First-principles data

[DFT-HSE06] near-interface Hf_Si in SiO2/4H-SiC (polar faces), 2.5 Å into the amorphous SiO2 from interface 2, the C face, (000-1), of 4H-SiC against SiO2, at a site bonded to 1 C + 3 O (remark: one site in one model; one charge is only metastable; includes a wider rearrangement of the stack; its rebonding leaves an atom further out short of a bond; this method missed its lab check): transition level above valence band of 4H-SiC (+2/+1) = -0.04 eV, transition level below conduction band of 4H-SiC (+2/+1) = 3.17 eV, transition level above valence band of amorphous SiO2 (+2/+1) = 2.22 eV, transition level below conduction band of amorphous SiO2 (+2/+1) = 5.25 eV
[HISS] interstitial C near the interface of Al2O3 on 4H-SiC(0001), 2.8 Å into the amorphous Al2O3 from interface 1, the Si face, (0001), of 4H-SiC against Al2O3, bonded to 1 Al + 2 O at charge +2, bonded to 2 Al + 1 H + 1 O at charge -2 (remark: one site in one model; the glass itself may hold the carrier; its rebonding leaves an atom further out short of a bond; the defect moves or rebonds away from this site; the same calculation in HSE06 missed its lab check): transition level above valence band of 4H-SiC (-1/-2) = 3.16 eV